{"compound": "bare TiN(100)", "system": "F atom (bonded to W; one of 2 alike) of intact adsorbed WF6, coverage 0.86 per nm²", "method": "PBEsol ΔSCF on r2SCAN+rVV10 geometries", "remark": "not checked against measurements", "F 1s core-level shift (CLS) from F bound to W in gas-phase WF6 after conversion to the vacuum scale by adding the adsorbate-free surface's work function [eV]": -6.66}
{"compound": "Mo(110)-(2×1) with 0.5 ML of O in threefold hollow sites", "system": "F atom (bonded to 2 Mo of the surface; F-surface Mo 2.09 to 2.12 Å; one of 2 alike) of reacted NF3 (split into N (on Mo) and 3 × F (on Mo)), 0.89 nm⁻² coverage", "method": "r2SCAN ΔSCF on r2SCAN+rVV10 geometries", "remark": "not checked against measurements; other products may be lower", "F 1s core-level shift (CLS) from F bound to N in gas-phase NF3 after conversion to the vacuum scale by adding the adsorbate-free surface's work function [eV]": -5.91, "initial-state term of ΔE_B(F 1s) relative to F attached to N in NF3 gas, after adding the work function Φ of the adsorbate-free surface [eV]": -2.19, "final-state relaxation contribution to the F 1s chemical shift from fluorine bonded to nitrogen in the free NF3 molecule, vacuum-referenced by adding the adsorbate-free surface's work function [eV]": -3.72}
{"compound": "clean (001) face of TiSi2 in the C54 structure", "system": "F atom (bonded to Ti of the surface; one of 2 alike) of reacted XeF2 (split into Xe (on Ti) and 2 × F (on Ti)), 0.64 nm⁻² coverage", "method": "PBEsol ΔSCF on r2SCAN+rVV10 geometries", "remark": "not checked against measurements; the thin slab distorts; the surface is metastable, as it has a lower form; other products may be lower", "F 1s core-level shift (CLS) from F bound to Xe in gas-phase XeF2 after conversion to the vacuum scale by adding the adsorbate-free surface's work function [eV]": -3.79}
{"compound": "hydroxyl-covered monoclinic HfO2(-111) with OH densities of 2.3 nm⁻² (terminal) and 2.3 nm⁻² (bridging)", "system": "F atom (bonded to Hf of the surface) of reacted CF2 (split into CHF (with H from the slab, on O) and F (on Hf)), 0.76 nm⁻² coverage", "method": "HSE06 ΔSCF on r2SCAN+rVV10 geometries", "remark": "not checked against measurements; other products may be lower", "F 1s binding energy shift relative to F bonded to C in gas-phase CF2 [eV]": -6.21}
{"compound": "clean RuAl(110)", "system": "F atom (bonded to W, and to Ru of the surface) of intact adsorbed WF6, 1.00 nm⁻² coverage", "method": "r2SCAN ΔSCF on r2SCAN+rVV10 geometries", "remark": "not checked against measurements; partly dissociated, with a bond stretched by over 18%; at best metastable, as a reacted form is lower", "F 1s core-level shift (CLS) from F bound to W in gas-phase WF6 after conversion to the vacuum scale by adding the adsorbate-free surface's work function [eV]": -4.10, "initial-state term of ΔE_B(F 1s) relative to F attached to W in WF6 gas, after adding the work function Φ of the adsorbate-free surface [eV]": -1.16, "final-state relaxation contribution to the F 1s chemical shift from fluorine bonded to tungsten in the free WF6 molecule, vacuum-referenced by adding the adsorbate-free surface's work function [eV]": -2.94}
{"compound": "ordered Hf0.5Zr0.5O2", "space_group": "Pc", "system": "point defect F_O, polar orthorhombic phase, Hf and Zr in alternate (001) planes, charge -1, on the O site with 2 Zr at 2.03 to 2.16 Å and 1 Hf at 2.13 Å, atom: F with 2 Zr at 2.21 to 2.24 Å, 1 Hf at 2.26 Å and 6 O at 2.44 to 2.84 Å, part of the defect", "method": "r2SCAN ΔSCF", "remark": "such values missed their lab check, which had only other elements", "F 1s binding energy minus that of fluorine substituting for oxygen in charge state +1 [eV]": -0.50, "F 1s initial-state CLS vs. F_O (q = +1) [eV]": -0.44, "final-state contribution to the F 1s core-level shift relative to F on the O site in charge state +1 [eV]": -0.06}
{"compound": "β-Si3N4 (0001) facet functionalized with NH2 at 6.0/nm² and NH at 6.0/nm²", "system": "F atom (bonded to N of the surface) of reacted ClF3 (split into ClF2 (with no bond to the surface) and F (on N)), 0.67 nm⁻² coverage", "method": "PBEsol ΔSCF on r2SCAN+rVV10 geometries", "remark": "not checked against measurements; other products may be lower; less sure, as electrons probably drifted into a level that the hole pulls down", "ΔE_B(F 1s) vs. the mean for inequivalent Cl-bound F in ClF3(g) [eV]": -2.57}
{"compound": "α-cristobalite SiO2 (101) with silanol number α_OH = 4.9 nm⁻² (single silanols)", "system": "F atom (in ClF2; bonded to Cl; F-Cl 1.64 Å) of reacted ClF3 (split into ClF2HO (with OH from the slab, with no bond to the surface) and F (on Si)), 0.61 nm⁻² coverage", "method": "PBEsol ΔSCF on r2SCAN+rVV10 geometries", "remark": "not checked against measurements; other products may be lower; less sure, as electrons probably drifted into a level that the hole pulls down", "ΔE_B(F 1s) vs. the mean for inequivalent Cl-bound F in ClF3(g) [eV]": -0.95}
{"compound": "amorphous Al2O3 with 7.2 F per nm²", "system": "F atom (bonded to Al of the surface) of reacted SiF4 (split into F3Si (on Al, F and O) and F (on Al)), coverage 0.90 per nm²", "method": "HSE06 ΔSCF on r2SCAN+rVV10 geometries", "remark": "not checked against measurements; one small patch, and a learned potential made the glass; the surface is metastable, as it has a lower form; other products may be lower", "F 1s binding energy shift relative to F bonded to Si in gas-phase SiF4 [eV]": -3.48}
{"compound": "bare a-InGaZnO4 surface", "system": "F atom (in a molecule with no bond to the surface; bonded to Cl; 0.4 Å above the adsorbate-free surface's top heavy atom) of intact adsorbed ClF3, 0.86 nm⁻² coverage", "method": "PBEsol ΔSCF on r2SCAN+rVV10 geometries", "remark": "not checked against measurements; one small patch, and a learned potential made the glass; partly dissociated, with a bond stretched by over 18%; at best metastable, as a reacted form is lower; less sure, as electrons probably drifted into a level that the hole pulls down", "F 1s XPS peak shift on the binding-energy scale (zero at F bonded to Cl in gas-phase ClF3, with its heavy neighbor 1.71 Å away) [eV]": -1.10}
{"compound": "clean CoSi2(111) with the surface stacking sequence Si/Co/Si", "system": "F atom (bonded to Si of the surface; one of 2 alike) of reacted XeF2 (split into Xe (with no bond to the surface) and 2 × F (on Si)), 0.91 nm⁻² coverage", "method": "r2SCAN ΔSCF on r2SCAN+rVV10 geometries", "remark": "not checked against measurements; other products may be lower", "F 1s core-level shift (CLS) from F bound to Xe in gas-phase XeF2 after conversion to the vacuum scale by adding the adsorbate-free surface's work function [eV]": -1.44, "initial-state term of ΔE_B(F 1s) relative to F attached to Xe in XeF2 gas, after adding the work function Φ of the adsorbate-free surface [eV]": 0.49, "final-state relaxation contribution to the F 1s chemical shift from fluorine bonded to xenon in the free XeF2 molecule, vacuum-referenced by adding the adsorbate-free surface's work function [eV]": -1.93}
{"compound": "Ir(111)-(2×2)-O (θ = 1/4, fcc sites)", "system": "F atom (bonded to B, and to Ir of the surface) of intact adsorbed BF3, 0.98 nm⁻² coverage", "method": "PBEsol ΔSCF on r2SCAN+rVV10 geometries", "remark": "not checked against measurements; a bond of the surface opens", "F 1s core-level shift (CLS) from F bound to B in gas-phase BF3 after conversion to the vacuum scale by adding the adsorbate-free surface's work function [eV]": -4.63}
{"compound": "monoclinic zirconium dioxide", "space_group": "P2_1/c", "system": "F_O-F_i associate, charge 0, on the O site with 3 Zr at 2.05 to 2.16 Å, atom: F with 1 F at 2.24 Å, 3 Zr at 2.27 to 2.44 Å and 7 O at 2.39 to 2.87 Å, part of the defect", "method": "r2SCAN ΔSCF", "remark": "such values missed their lab check, which had only other elements", "F 1s binding energy minus that of fluorine substituting for oxygen in charge state +1 [eV]": -1.62, "F 1s initial-state CLS vs. F_O (q = +1) [eV]": -1.44, "final-state contribution to the F 1s core-level shift relative to F on the O site in charge state +1 [eV]": -0.18}
{"compound": "adsorbate-free Ru(0001)", "system": "F atom (bonded to 2 Ru of the surface) of reacted NF3 (split into N (on Ru) and 3 × F (on Ru)), 0.99 nm⁻² coverage", "method": "r2SCAN ΔSCF on r2SCAN+rVV10 geometries", "remark": "not checked against measurements; other products may be lower", "F 1s core-level shift (CLS) from F bound to N in gas-phase NF3 after conversion to the vacuum scale by adding the adsorbate-free surface's work function [eV]": -6.97, "initial-state term of ΔE_B(F 1s) relative to F attached to N in NF3 gas, after adding the work function Φ of the adsorbate-free surface [eV]": -2.83, "final-state relaxation contribution to the F 1s chemical shift from fluorine bonded to nitrogen in the free NF3 molecule, vacuum-referenced by adding the adsorbate-free surface's work function [eV]": -4.14}
{"compound": "bare MgO(100)", "system": "F atom (bonded to 2 Mg of the surface) of reacted F2 (split into 2 × F (on Mg)), coverage 0.71 per nm²", "method": "r2SCAN ΔSCF on r2SCAN+rVV10 geometries", "remark": "not checked against measurements; other products may be lower", "F 1s core-level shift (CLS) from F bonded to F in the free F2 molecule [eV]": -8.84, "F 1s initial-state shift vs F bound to F in gaseous F2 [eV]": -6.85, "ΔBE_final-state(F 1s) relative to F bonded to F in F2(g) [eV]": -1.99}
{"compound": "adsorbate-free Cu(111)", "system": "F atom (bonded to C; one of 6 alike) of intact adsorbed hexafluoroacetylacetone (enol), 1.14 nm⁻² coverage", "method": "r2SCAN ΔSCF on r2SCAN+rVV10 geometries", "remark": "not checked against measurements", "core-level F 1s binding-energy shift (relative to F bonded to C in gaseous Hhfac, 1.34 Å from its heavy neighbour, after adding the adsorbate-free surface's work function) [eV]": -2.44, "initial-state part of the F 1s shift (relative to F bonded to C in gaseous Hhfac, 1.34 Å from its heavy neighbour, after adding the adsorbate-free surface's work function) [eV]": -0.47, "final-state (screening) part of the F 1s shift (relative to F bonded to C in gaseous Hhfac, 1.34 Å from its heavy neighbour, after adding the adsorbate-free surface's work function) [eV]": -1.97}